| compound | space group | theory | magnetic moment [Bohr magnetons per atom] |
|---|---|---|---|
| MgGeO3 | Pmma | r2SCAN meta-GGA | 0.00 |